Simulation summary

trigonal Zn2SeTe in #156, +1.5% biaxial strain in the (11-20) plane, other dimensions held by revPBE (remark: doubtful: it includes the strain energy of another functional's geometry) → elastic strain energy -2.905 meV per atom
In4Se3S in P3m1 by r2SCAN+D4 → effective mass of electrons 0.14 m_0